DFT results

When MgZnSiO$_4$ (space group C2/m) (-1% uniaxial strain parallel to [010]) is calculated with GLLB-SC (remark: doubtful), the direction-averaged hole mass m$_h$ (harmonic mean) is 3.624 m_0.

When CdSn2O5 (space group Cmcm) is calculated with MACE-MPA-0 (machine-learned potential) (remark: without LO-TO splitting), the maximum zone-center phonon frequency (no LO-TO splitting) is 690 1/cm.

We ran GGA-PBEsol on Cu2GaAlO4 (space group P-3m1) and found that its compression modulus is 174 GPa.

When TiGeO$_4$ (space group Cmmm) is calculated with GGA-PBEsol, the atomic volume is 10 Å³/atom.

When BeZnO$_2$ (space group P3m1) (+1.5% (0001) biaxial strain, out-of-plane dimension fixed) is calculated with PBE0@PBE, the calculated direct gap E$_g$,dir is 4.680 eV.

When NaCuB$_2$Te$_4$ (space group I422) is calculated with GGA-PBEsol, the atomic volume is 21 Å³/atom.

We ran MACE-MPA-0+D3(BJ) (machine-learned potential) on HgZnS$_2$ (space group Cm) (+3% uniaxial strain parallel to [010]) and found that its strain energy is 3.227 meV/atom and its σ (uniaxial, tension positive) is 1.518 GPa.

When Ga$_2$TeSe (space group P-6m2) is calculated with DFT-LDA, the lowest zone-center optical phonon frequency (negative if imaginary) is 19.40 1/cm.